Q: What does PBEsol+DMFT at 600 K, paramagnetic give for tetragonal V2RhO6 [P4_2/mnm] (double counting: following, kelvin: 600)?
A: The paramagnet's gap by DMFT is 0.0 eV, the mass enhancement by DMFT is 1.6, the electronic heat capacity coefficient γ by DMFT, per formula unit is 28.9 mJ/(mol K²), the paramagnet's largest lasting local moment along one axis by DMFT is 0.4 μB and the largest instantaneous local moment along one axis by DMFT is 1.47 μB.

Task: estimate the PBEsol+DMFT at 600 K with a fixed double counting, paramagnetic result for orthorhombic CoMn6B6 [Cmmm] (double counting: fixed, kelvin: 600).
Answer: paramagnet's gap by DMFT 0.0 eV, paramagnet's largest lasting local moment along one axis by DMFT 1.7 μB and largest instantaneous local moment along one axis by DMFT 2.53 μB